Simulation summary

Within DFT (PBE), Pb2SnTiO6 (No. 123) (remark: doubtful) is found to have an electron effective mass m* of 0.72 m_0.